Calculated properties

Within HSE06 (relaxed in HSE06), substitutional N at the O site in low-density amorphous InGaZnO₄ (ρ = 5.24 g/cm³) (at an O site originally bonded to Zn at 1.86 Å, Zn at 1.89 Å, In at 2.05 Å) (remark: a learned potential made the glass; not checked against measurements, and a related check on crystals missed; one site in one model) is found to have a U_eff of 0.78 eV.